First-principles data

* Co on Se's site in free-standing monolayer 2H-WSe2: r²SCAN+rVV10 (remark: a lower bound, as the guest's own compounds aren't counted; not checked against measurements) E^f[D^0] at the W-rich limit, with hcp Co as the Co reservoir 3.16 eV, E^f[D^0] at the Se-rich limit, with hcp Co as the Co reservoir 3.97 eV